DFT results

Within r²SCAN, Li5(CN2)N (P3m1) (no spin) is found to have a theoretical least direct gap of 2.29 eV.

Within r²SCAN, Sc$_{6}$Ru$_{2}$In (#71) is found to have a net moment of 0.0 μB/atom.

Sr2Co2O5 (Pmc21) was studied in HSE06, where its theoretical band gap equals 2.7 eV.

ScW$_{2}$O$_{6}$ (#136) was studied in r²SCAN, where its bulk modulus equals 256 GPa.